DFT results

Compound	System	Theory	Remark	Result
RuH(PF2)2(PF3)* → Ru(PF2)2(PF3)* + H* on Ru(0001)	-	RPBE//rev-vdW-DF2	this method puts whole depositions too far uphill; a ligand is bound by another atom than usual	energy change of the surface reaction, each species adsorbed on its own 0.09 eV
clean Mo(110)	reaction Ru(tmm)(CO)3 → Ru(tmm)(CO)3* (between the inhibitors; Ru(tmm)(CO)3 = tricarbonyl(trimethylenemethane)ruthenium) at a full inhibitor layer of bis(dimethylamino)dimethylsilane (bound by SiMe2(NMe2)2 → SiC6H17N2* + ½ H2; 2.0 per nm²), surface cell area 1.54 nm²	rev-vdW-DF2//r2SCAN+rVV10	not checked against measurements; the inhibitors move aside, over an unknown barrier	reaction energy before product desorption, relative to the separated reactants -3.31 eV